Calculated properties

Q: What does r²SCAN give for Ge_{Al} in AlSb (charge -1, Ge relaxed off the site, like an interstitial beside a vacancy)?
A: The on-site spring constant k_min of germanium in the most compliant direction is 3.9 eV/Å², the on-site force constant of Ge along the intermediate principal axis is 7.8 eV/Å² and the on-site spring constant k_max of germanium in the direction of greatest stiffness is 7.8 eV/Å².